Formula; Space group; Functional; E_form [eV/atom]
FeNNi₂Zn; P4/mmm; SevenNet-l3i5 (machine-learned potential); -0.20